Task: estimate the r2SCAN-D4//ωB97X-D3(BJ) result for the bimolecular gas-phase abstraction step GeH3 + RhCl(CO)2 → GeH3Cl + Rh(CO)2 (remark: the same calculation in ωB97M-V missed its lab check on transition metals' reaction enthalpies).
Answer: Δ_rH(298 K) -4.3 kJ mol⁻¹